{"compound": "CdAl2Se2Te2", "space_group": "C2", "system": "-1.5% biaxial strain in the (001) plane", "method": "PBEsol", "maximum distance from Al to its first-shell neighbors [Å]": 2.624, "lattice strain perpendicular to the (001) planes [%]": 1.129}
{"compound": "In3AlN4", "space_group": "C2/m", "system": "-1% uniaxial strain along [001]", "method": "PBEsol", "maximum distance from Al to its first-shell neighbors [Å]": 2.283, "mean lateral strain ε_lat [%]": 0.324}
{"compound": "monoclinic Al₆Ga₂P₇N", "space_group": "Cm, no. 8", "system": "+4.5% shear strain between [001] and [010]", "method": "PBE", "remark": "doubtful: the result may have an error that comes from the set-up or the analysis", "maximum distance from Al to its first-shell neighbors [Å]": 2.367}
{"compound": "monoclinic InAlNSb", "space_group": "Cm, no. 8", "system": "-1% biaxial strain in the (010) plane", "method": "PBEsol", "maximum distance from Al to its first-shell neighbors [Å]": 1.910, "lattice strain perpendicular to the (010) planes [%]": 0.703}
{"compound": "θ-Al₂O₃", "system": "+3% uniaxial strain along [010]", "method": "PBE", "maximum distance from Al to its first-shell neighbors [Å]": 2.062, "mean lateral strain ε_lat [%]": -0.669}
{"compound": "monoclinic Ga₄Al₂P₅As", "space_group": "Cm, no. 8", "system": "-2% biaxial strain in the (001) plane", "method": "PBEsol", "maximum distance from Al to its first-shell neighbors [Å]": 2.408, "lattice strain perpendicular to the (001) planes [%]": 1.527}
{"compound": "monoclinic Cu₂InAlO₄", "space_group": "P2/m, no. 10", "system": "+0.75% uniaxial strain along [010]", "method": "PBEsol", "maximum distance from Al to its first-shell neighbors [Å]": 1.987, "mean lateral strain ε_lat [%]": -0.159}
{"compound": "orthorhombic Ga₃AlB₂N₆", "space_group": "Amm2, no. 38", "method": "rev-vdW-DF2", "maximum distance from Al to its first-shell neighbors [Å]": 1.791}
{"compound": "orthorhombic WMoCu₃Al₃", "space_group": "Pmm2, no. 25", "system": "-1.6% uniaxial strain along [100]", "method": "PBE", "maximum distance from Al to its first-shell neighbors [Å]": 2.855, "mean lateral strain ε_lat [%]": 0.695}
{"compound": "monoclinic ordered Ga₁.₅Al₀.₅O₃", "space_group": "Cm, no. 8", "system": "at 8 GPa", "method": "PBE", "maximum distance from Al to its first-shell neighbors [Å]": 1.797, "relative change in volume ΔV/V0 [%]": -4.471}
{"compound": "Ga4AlPAs4", "space_group": "Cm", "system": "+1.5% biaxial strain in the (001) plane", "method": "PBEsol", "maximum distance from Al to its first-shell neighbors [Å]": 2.469, "lattice strain perpendicular to the (001) planes [%]": -1.098}
{"compound": "orthorhombic ordered AlP₀.₇₅As₀.₂₅", "space_group": "Amm2, no. 38", "system": "+1% biaxial strain in the (001) plane", "method": "PBE", "maximum distance from Al to its first-shell neighbors [Å]": 2.462, "lattice strain perpendicular to the (001) planes [%]": -0.979}